Computed values

Crystal; Symmetry; Method; Result
AmCm3V4O16; C222; DFT-r2SCAN; "size of the spin moment per americium atom with spin-orbit interaction included 5.23 μB; magnitude of the Cm spin magnetic moment with spin-orbit coupling 6.26 μB; total spin magnetic moment with spin-orbit coupling 1.01 μB per formula unit"
Ag3(PF6)Br2; C2/m, monoclinic; DFT-r2SCAN; conduction-band effective mass 0.48 m₀
C32H30Cl2N6Pd; C2, monoclinic; r²SCAN+rVV10 shifted to the HSE06 gap; "refractive index n for 589 nm light polarised at 48° to the c axis 1.75; index of refraction for b-polarized light (589 nm) 1.78; index of refraction at 21° to the a-axis for a wavelength of 589 nm 1.91"
Nb4CoSi; P4/mcc; DFT-r2SCAN; "ε_2^inter(3 eV) 20; ε_2^inter(5 eV) 11"